Simulation summary

At the DFT-HSE06 level, C on Si's site next to S on Si's site in diamond cubic Si (Fd-3m) (charge +1, spin 1/2, about C3v symmetry, nucleus: Si with 4 Si at 2.36 Å, 7.19 Å from the atom with the most spin, mean of 3 alike) (remark: sensitive to the k-mesh) shows a net unpaired spin inside the atomic Voronoi polyhedron of 0.005 electrons and a site-projected net spin of p character (PAW sphere) of 0.002 electrons.